HfAg<sub>4</sub>Zn<sub>5</sub> intermetallic (P4/mmm)
functional: DFT-r2SCAN
Hf 5d electron count per atom (filled states): 3.6
mean energy of the filled hafnium 5d states measured from the Fermi level: -1.82 eV
Ag 4d electron count per atom (filled states): 9.9
mean energy of the filled silver 4d states measured from the Fermi level: -5.36 eV
Zn 3d electron count per atom (filled states): 10
mean energy of the filled zinc 3d states measured from the Fermi level: -7.68 eV

Sc3GaTe2 (C2/m)
functional: DFT-r2SCAN
Sc 3d electron count per atom (filled states): 1.8
mean energy of the filled scandium 3d states measured from the Fermi level: -2.03 eV
Ga 4s electron count per atom (filled states): 1.3
mean energy of the filled gallium 4s states measured from the Fermi level: -5.97 eV
Ga 4p electron count per atom (filled states): 2.8
mean energy of the filled gallium 4p states measured from the Fermi level: -1.17 eV

RbMnAuS<sub>2</sub> (rubidium manganese gold sulfide) (Cmme)
functional: r2SCAN+rVV10
Rb 4p electron count per atom (filled states): 6.0
Rb 4p-band center vs. VBM (occupied states): -11.31 eV
Mn 3d electron count per atom (filled states): 5.4
Mn 3d-band center vs. VBM (occupied states): -2.63 eV
Au 5d electron count per atom (filled states): 9.6
Au 5d-band center vs. VBM (occupied states): -3.76 eV

RbBrF<sub>6</sub> (R-3m)
functional: DFT-r2SCAN
Rb 4p electron count per atom (filled states): 6.0
Rb 4p-band center vs. VBM (occupied states): -7.29 eV
Br 4p electron count per atom (filled states): 2.2
Br 4p-band center vs. VBM (occupied states): -7.07 eV
F 2p electron count per atom (filled states): 5.4
F 2p-band center vs. VBM (occupied states): -2.67 eV